| Formula | Space group | Case | Functional | Remark | Result | measured |
|---|---|---|---|---|---|---|
| SrPtO3 | Imma | - | PBEsol | - | lowest optical phonon at the zone centre (negative if imaginary) 57.19 cm⁻¹ | - |
| rubidium hexafluorotantalate(V) | Fm$\bar{3}$m, #225 | - | PBEsol | - | volume 26.1 Å³/atom | - |
| MgPbSnTe$_3$ | Imm2, #44 | - | r2SCAN | - | lattice constant a 4.434 Å; lattice constant b 6.366 Å; lattice constant c 13.35 Å; density 6.459 g/cm³; mean distance to the nearest neighbour 3.059 Å | - |
| CuGeZr | P4/nmm, #129 | - | r²SCAN+SOC | - | theoretical band gap 0.00 eV | - |
| zinc-blende gallium mononitride | - | +3% (110) biaxial strain | r2SCAN | - | lowest optical phonon at the zone centre (negative if imaginary) 490.9 cm⁻¹; mean lattice thermal conductivity at 300 K 143.6 W/(m K); mean lattice thermal conductivity at 300 K with a single isotope of each element 189.6 W/(m K) | unstrained GaN (wurtzite, P63mc): thermal conductivity = 2 W/(cm K) |
| I$_6$InPbSc | P312, #149 | - | PET-OMat-S (machine-learned potential) | - | lowest optical phonon at the zone centre (negative if imaginary) 15.98 cm⁻¹ | - |
| ordered InP$_{0.5}$Sb$_{0.5}$ | R3m, #160 | - | r2SCAN | doubtful: differences from other cells or methods may come from unequal k-meshes, smearings or other settings; without LO-TO splitting | highest zone-center phonon frequency 310 cm-1 | - |
| MoN$_2$Zr | P$\bar{6}$m2, #187 | - | LDA | - | density of states within about 0.2 eV of the Fermi level 0.547 states/eV per atom; mean Fermi velocity 2.652 10⁵ m/s | - |
| LaMgNi$_2$P$_2$ | P$\bar{3}$m1, #164 | - | MACE-MPA-0 (machine-learned potential) | - | volume 16.5 Å³/atom | - |
| TiV2C2 | Immm | - | r²SCAN+SOC | - | formation energy -0.78 eV/atom | - |
| ordered ZnSe$_{0.8}$Te$_{0.2}$ | I$\bar{4}$m2, #119 | +1% (100) biaxial strain | HSEsol | - | theoretical smallest direct gap 1.876 eV; energy relative to the unstrained cell 1.774 meV/atom; mean in-plane stress, positive in tension 1.199 GPa | - |
| ditantalum silicide | I4/mcm, #140 | +3% biaxial strain in (001), no Poisson relaxation | r2SCAN | - | density of states within about 0.2 eV of the Fermi level 0.500 states/eV per atom; energy relative to the unstrained cell 45.31 meV/atom; mean in-plane stress, positive in tension 14.14 GPa | - |
| CaGa$_2$Ni$_2$Sc | P$\bar{3}$m1, #164 | - | N12 | - | density of states within about 0.2 eV of the Fermi level 0.754 states/eV per atom | - |
| GaB2NAs2 | P3m1 | - | PBE0 | - | theoretical band gap 1.56 eV | - |
| Pt6SiGe | I-42m | - | r2SCAN | - | formation energy -0.40 eV/atom | - |
| CdMgZn2Te4 | I-4 | - | r2SCAN | - | lowest optical phonon at the zone centre (negative if imaginary) 49.29 cm⁻¹; mean lattice thermal conductivity at 300 K 7.100 W/(m K); lattice thermal conductivity across the c axis at 300 K 7.250 W/(m K); lattice thermal conductivity along the c axis at 300 K 6.800 W/(m K); mean lattice thermal conductivity at 300 K with a single isotope of each element 7.281 W/(m K) | - |
| Cl$_4$CsF$_2$KMn | I$\bar{4}$m2, #119 | - | rMS-RPBEl | - | mean electron effective mass 2.14 m_e | - |
| GaY$_3$Zn$_2$ | P4/mmm, #123 | - | LDA | - | volume 21.1 Å³/atom | - |
| CsScS2 | R3m | - | r²SCAN+rVV10 | - | volume 25.6 Å³/atom | - |
| RbKO | F-43m | - | LDA | without LO-TO splitting | highest zone-center phonon frequency 219 cm-1 | - |
| CuRh$_2$Sn | Fm$\bar{3}$m, #225 | same cell size and shape as Rh$_2$CuGe | r2SCAN | - | density of states within about 0.2 eV of the Fermi level 0.327 states/eV per atom; mean Fermi velocity 5.954 10⁵ m/s | - |
| Pb2AlNbO6 | Fm-3m | +3.6% shear strain between [001] and [110] | r2SCAN | - | lowest optical phonon at the zone centre (negative if imaginary) -41.29 cm⁻¹; mean electronic relative permittivity 6.147; long-wavelength refractive index (mean over directions) 2.479 | - |
| CSe$_2$TaV | P3m1, #156 | +0.75% (11$\bar{2}$0) biaxial strain | HSE06+D3(BJ) | without LO-TO splitting | highest zone-center phonon frequency 630 cm-1 | - |
| C$_4$NbSiZr$_2$ | P3m1, #156 | - | r2SCAN | - | density of states within about 0.2 eV of the Fermi level 0.379 states/eV per atom | - |